DFT results

Mo3Ru5 (P-6m2, no. 187), (11-20) slab, 4.1 Å slab by r2SCAN -> nearest-neighbor distance averaged over all atoms 2.511 Å, film thickness (nucleus to nucleus) 2.573 Å, shortest nearest-neighbor distance 2.318 Å
AuTlBr4 (C2/m, no. 12) by rVV10 -> mean atomic volume 33.0 Å³/atom
Ga7P3As2Sb2 (P1, no. 1), neutral missing Ga atom (v_Ga) (site 1 of 7), vs. pure elements, 28 atoms/cell by r²SCAN+D3(BJ)-ATM+SOC (remark: doubtful: it includes the strain energy of another functional's geometry) -> E_form 2.74 eV
SmRh2Ge2 (I4/mmm, no. 139), (100) slab, 4.1 Å slab by PBEsol -> surface formation energy 1.60 J m-2
Hf2RuPdBi2 (I-42d, no. 122), (010) slab, 4.5 Å slab by HISS+SOC -> theoretical electronic band gap 0.56 eV
Mg3La4Ge (P4/mmm), (110) surface, 11.1 Å film by r²SCAN+SOC (remark: doubtful: it includes the strain energy of another functional's geometry) -> surface formation energy 0.81 J m-2
CaAu2Ge2 (I4/mmm, no. 139), neutral interstitial H (H_i), vs. pure elements, 25 atoms/cell by r2SCAN -> E_form 0.62 eV
Zr3Ru4Ga (R-3m, no. 166), neutral antisite Ga on the Ru sublattice (Ga_Ru) (14-fold site), simulation box of 32 atoms by r2SCAN -> average outward displacement of the defect's nearest neighbors 0.014 Å, largest displacement of a host atom 0.103 Å
CrPdPt3 (Cm) by PBEsol -> mean atomic volume 14.3 Å³/atom
WVS2Se2 (P1, no. 1), As replacing S (As_S) (site 4 of 4), on 1 of 8 sublattice sites by r²SCAN+D3(BJ) (remark: doubtful: the cell may not be fully relaxed) -> density of states within about 0.4 eV of the Fermi energy 0.556 states/eV per atom
Pb3Se2Te (P2/m, no. 10), (110) slab, 7.6 Å slab by HSEsol -> theoretical electronic band gap 1.19 eV
Y5Sc4In4 (I4/m, no. 87) by PBEsol -> mean atomic volume 26.2 Å³/atom